Simulation summary

According to DD-RSH-CAM, the point defect F_i in zircon-type HfSiO4 has a nearest-neighbour distance dNN of F (neighbour: Si), charge +2 of 1.61 Å, a nearest-neighbour distance dNN of F (neighbour: Si), charge +1 of 1.60 Å and a nearest-neighbour distance dNN of F (neighbour: Si), charge -1 of 1.82 Å.